[r2SCAN+rVV10] trigonal HfTiVN3(11-20) surface [P3m1], 6.1 Å thick film (remark: doubtful): work function φ = 3.3 eV
[DFT-PBEsol] tetragonal LiCoAs(100) surface [P4/nmm], 9.4 Å thick film: work function φ = 4.3 eV
[DFT (LDA)] rhombohedral Sn2Si3C2Ge3(11-20) surface [R3m], 7.5 Å thick film: work function φ = 4.7 eV
[DFT-r2SCAN] CoPdNi [P3m1], (11-20) surface, 5.2 Å film: work function φ = 4.4 eV